DFT results

Formula & Space group & System & Theory & Remark & Result \\
\hline
MgNiP$_2$O$_7$(110) surface & C2, No. 5 & - & the study of adsorption in HSE06 (starting from r2SCAN's structures) & - & CO adsorption energy (HSE06) -0.52 eV \\
Ta2Ru8Al7Ge & Amm2 & (001) surface & the study of adsorption in HSE06 (starting from r2SCAN's structures) & on one of two sides that nearly tie & CO adsorption energy (HSE06) -0.67 eV; HSE06 adsorption energy of H relative to that of CO 0.11 eV \\
Ga$_7$Se$_{10}$(10$\bar{1}$0) surface & R32, No. 155 & slab: large & the study of adsorption in HSE06 (starting from r2SCAN's structures) & - & CO adsorption energy (HSE06) -0.44 eV \\
AgCd$_3$Pd(PO$_4$)$_3$(110) surface & C2/c, No. 15 & slab: large & the study of adsorption in HSE06 (starting from r2SCAN+rVV10's structures) & - & CO adsorption energy (HSE06) -0.89 eV \\
NaAgNi$_2$V$_2$O$_8$(001) surface & P$\bar{1}$, No. 2 & slab: large & the study of adsorption in HSE06 (starting from r2SCAN+rVV10's structures) & - & CO adsorption energy (HSE06) -0.77 eV \\
WFeGe(110) surface & F$\bar{4}$3m, No. 216 & slab: large & the study of adsorption in HSE06 (starting from r2SCAN+rVV10's structures) & - & CO adsorption energy (HSE06) -2.77 eV \\
AgBi$_2$NbTe$_2$O$_{10}$(100) surface & P$\bar{1}$, No. 2 & slab: large & the study of adsorption in HSE06 (starting from r2SCAN's structures) & - & CO adsorption energy (HSE06) -0.72 eV \\
MnVO$_2$(10$\bar{1}$4) surface & R$\bar{3}$m, No. 166 & slab: large & the study of adsorption in HSE06 (starting from r2SCAN's structures) & - & CO adsorption energy (HSE06) -1.01 eV \\
half-Heusler HfPtSn(110) surface & - & slab: large & the study of adsorption in HSE06 (starting from r2SCAN+rVV10's structures) & - & CO adsorption energy (HSE06) -1.60 eV \\
BaScHfAsSe3 & Pnma & (100) surface & the study of adsorption in HSE06 (starting from r2SCAN's structures) & - & CO adsorption energy (HSE06) -0.53 eV \\
SrCuSbSeS$_2$(110) surface & Pmn2$_1$, No. 31 & slab: large & the study of adsorption in HSE06 (starting from r2SCAN+rVV10's structures) & - & CO adsorption energy (HSE06) -0.55 eV \\
Mg2HfTiN4 & P2/m & (111) surface, slab: large & the study of adsorption in HSE06 (starting from r2SCAN+rVV10's structures) & - & CO adsorption energy (HSE06) -0.74 eV \\
PdCu$_{47}$Ge$_6$(001) surface & P1, No. 1 & - & the study of adsorption in HSE06 (starting from r2SCAN's structures) & - & CO adsorption energy (HSE06) -0.52 eV \\
NiSe$_6$I$_2$(111) surface & P$\bar{1}$, No. 2 & - & the study of adsorption in HSE06 (starting from r2SCAN+rVV10's structures) & - & CO adsorption energy (HSE06) -0.01 eV \\
Ba3HfTi2O9 & P-3m1 & (01-12) surface, slab: large & the study of adsorption in HSE06 (starting from r2SCAN's structures) & - & CO adsorption energy (HSE06) -0.31 eV \\
YAgZnAs$_2$(11$\bar{2}$0) surface & P3m1, No. 156 & slab: large & the study of adsorption in HSE06 (starting from r2SCAN's structures) & - & CO adsorption energy (HSE06) -0.46 eV \\